{"compound": "otherwise hydrogen-covered 4H-SiC(11-20)", "system": "reaction Cl* → Cl(g) (desorption of a radical) at a surface Si atom, neighbouring C atom carrying H, lateral cell area 1.07 nm²", "method": "rev-vdW-DF2//r2SCAN+rVV10", "remark": "not checked against measurements", "desorption energy [eV]": 4.79}
{"compound": "otherwise clean GaAs(111)B-2×2", "system": "reaction Cl* → Cl(g) (desorption of a radical) at a surface As adatom, nothing adsorbed on one neighboring As, simulation cell of 1.66 nm²", "method": "HSE06-D3(BJ)//r2SCAN+rVV10", "remark": "not checked against measurements", "desorption energy [eV]": 1.47}
{"compound": "otherwise bare GaSb(110)", "system": "reaction H* → H(g) (desorption of a radical) at a surface Ga atom, nothing adsorbed on one neighboring Sb, simulation cell of 1.58 nm²", "method": "rev-vdW-DF2//r2SCAN+rVV10", "remark": "not checked against measurements", "desorption energy [eV]": 1.93}
{"compound": "otherwise H-covered 4H-SiC(0001) with bilayer steps", "system": "reaction CH3* → CH3(g) (desorption of a radical) at a surface C atom at a step's edge, a neighbouring C bears H, 2.62 nm² cell", "method": "r2SCAN+rVV10", "remark": "not checked against measurements", "desorption energy [eV]": 3.20}
{"compound": "H-covered diamond(111)", "system": "reaction H* → H(g) (desorption of a radical) at a surface C atom, 0.88 nm² supercell", "method": "HSE06-D3(BJ)//r2SCAN+rVV10", "remark": "not checked against measurements", "desorption energy [eV]": 4.46}
{"compound": "otherwise clean GaAs(001)-c(4×4)β", "system": "reaction CH3* → CH3(g) (desorption of a radical) at a surface As atom, a neighbouring As bears nothing, the dimer is the middle one of its block, 1.28 nm² cell", "method": "HSE06-D3(BJ)//r2SCAN+rVV10", "remark": "not checked against measurements", "desorption energy [eV]": 1.26}
{"compound": "H-covered GaN(0001)-2×2 with N adatoms", "system": "reaction H* → H(g) (desorption of a radical) at a surface N adatom, 1.05 nm² cell", "method": "HSE06-D3(BJ)//r2SCAN+rVV10", "remark": "not checked against measurements", "desorption energy [eV]": 4.96}
{"compound": "otherwise H-terminated AlN(0001)", "system": "reaction C2H5* → C2H5(g) (desorption of a radical) at a surface Al atom, three-quarters of the surface atoms H-terminated, an adjacent Al among them, A = 1.00 nm² per cell", "method": "rev-vdW-DF2//r2SCAN+rVV10", "remark": "not checked against measurements", "desorption energy [eV]": 3.68}
{"compound": "otherwise bare AlAs(110)", "system": "reaction Ga(CH3)2* → GaCH3* + CH3(g) (desorption of a radical) at a surface As atom, 1.36 nm² supercell", "method": "rev-vdW-DF2//r2SCAN+rVV10", "remark": "not checked against measurements; includes a rearrangement of the surface", "desorption energy [eV]": 2.68}
{"compound": "otherwise clean InP(110)", "system": "reaction H* → H(g) (desorption of a radical) at a surface In atom, a neighbouring P bears nothing, 1.47 nm² cell", "method": "rev-vdW-DF2//r2SCAN+rVV10", "remark": "not checked against measurements", "desorption energy [eV]": 1.40}
{"compound": "GaP(001)-2×2 with co-adsorbed H on surrounding sites", "system": "reaction CH3* → CH3(g) (desorption of a radical) at a surface P atom, one H on each dimer, a neighbouring P bears H, 1.18 nm² cell", "method": "RPBE//r2SCAN+rVV10", "remark": "not checked against measurements", "desorption energy [eV]": 2.83}
{"compound": "In₀.₅Ga₀.₅P(001)-2×2:H", "system": "reaction H* → H(g) (desorption of a radical) at a surface P atom, each dimer carrying one hydrogen atom, supercell area 1.28 nm²", "method": "r2SCAN+rVV10", "remark": "not checked against measurements; one random arrangement of the alloy", "desorption energy [eV]": 3.32}